DFT results

monazite lanthanum chromate(V) by r2SCAN+U => rms displacement along one axis at 298 K (La) 0.080 Å, rms displacement along one axis at 298 K (Cr) 0.075 Å, rms displacement along one axis at 298 K (O) 0.104 Å
Fe6Ge5 (C2/m, monoclinic) by DFT (r2SCAN) => rms displacement along one axis at 298 K (Fe) 0.080 Å, rms displacement along one axis at 298 K (Ge) 0.080 Å
SrSi2B2O8 (Pnma) by DFT (r2SCAN) => rms displacement along one axis at 298 K (Sr) 0.080 Å, rms displacement along one axis at 298 K (Si) 0.059 Å, rms displacement along one axis at 298 K (B) 0.068 Å, rms displacement along one axis at 298 K (O) 0.083 Å
kesterite CZGS by DFT (r2SCAN) => rms displacement along one axis at 298 K (Cu) 0.117 Å, rms displacement along one axis at 298 K (Zn) 0.103 Å, rms displacement along one axis at 298 K (Ge) 0.083 Å, rms displacement along one axis at 298 K (S) 0.089 Å
SrAgScSe2S (Cmcm, orthorhombic) by DFT (r2SCAN) => rms displacement along one axis at 298 K (Ag) 0.122 Å, rms displacement along one axis at 298 K (Sr) 0.113 Å, rms displacement along one axis at 298 K (Sc) 0.112 Å, rms displacement along one axis at 298 K (Se) 0.100 Å, rms displacement along one axis at 298 K (S) 0.105 Å
Cs2NpBr6 (Fm-3m, cubic) by r2SCAN+rVV10 => rms displacement along one axis at 298 K (Cs) 0.182 Å, rms displacement along one axis at 298 K (Np) 0.133 Å, rms displacement along one axis at 298 K (Br) 0.180 Å
La3ONS2 (C2/m, monoclinic) by DFT (r2SCAN) => rms displacement along one axis at 298 K (La) 0.077 Å, rms displacement along one axis at 298 K (O) 0.089 Å, rms displacement along one axis at 298 K (N) 0.087 Å, rms displacement along one axis at 298 K (S) 0.099 Å
stannite-type CFTSe by DFT (r2SCAN) => rms displacement along one axis at 298 K (Cu) 0.132 Å, rms displacement along one axis at 298 K (Fe) 0.109 Å, rms displacement along one axis at 298 K (Sn) 0.102 Å, rms displacement along one axis at 298 K (Se) 0.104 Å
RuAsTe (P21/c, monoclinic) by DFT (r2SCAN) => rms displacement along one axis at 298 K (Ru) 0.053 Å, rms displacement along one axis at 298 K (As) 0.062 Å, rms displacement along one axis at 298 K (Te) 0.060 Å
CaInF3 (R3m, rhombohedral) by DFT (r2SCAN) => rms displacement along one axis at 298 K (Ca) 0.102 Å, rms displacement along one axis at 298 K (In) 0.138 Å, rms displacement along one axis at 298 K (F) 0.146 Å
6H-perovskite Ba3DyRu2O9 by DFT (r2SCAN) => rms displacement along one axis at 298 K (Ba) 0.092 Å, rms displacement along one axis at 298 K (Dy) 0.061 Å, rms displacement along one axis at 298 K (Ru) 0.058 Å, rms displacement along one axis at 298 K (O) 0.097 Å
CsK2Ag3Bi2 (R-3m) by r2SCAN+rVV10 => rms displacement along one axis at 298 K (Cs) 0.161 Å, rms displacement along one axis at 298 K (K) 0.164 Å, rms displacement along one axis at 298 K (Ag) 0.162 Å, rms displacement along one axis at 298 K (Bi) 0.132 Å
RbNbO3 (P4mm) by DFT (r2SCAN) => rms displacement along one axis at 298 K (Rb) 0.114 Å, rms displacement along one axis at 298 K (Nb) 0.083 Å, rms displacement along one axis at 298 K (O) 0.114 Å
K2CoSe2 (Ibam, orthorhombic) by r2SCAN+rVV10 => rms displacement along one axis at 298 K (K) 0.151 Å, rms displacement along one axis at 298 K (Co) 0.123 Å, rms displacement along one axis at 298 K (Se) 0.134 Å
YbAuSb (P63mc, hexagonal) by DFT (r2SCAN) => rms displacement along one axis at 298 K (Yb) 0.121 Å, rms displacement along one axis at 298 K (Au) 0.156 Å, rms displacement along one axis at 298 K (Sb) 0.102 Å
SrPtIn (Pnma, orthorhombic) by DFT (r2SCAN) => rms displacement along one axis at 298 K (Sr) 0.100 Å, rms displacement along one axis at 298 K (Pt) 0.099 Å, rms displacement along one axis at 298 K (In) 0.096 Å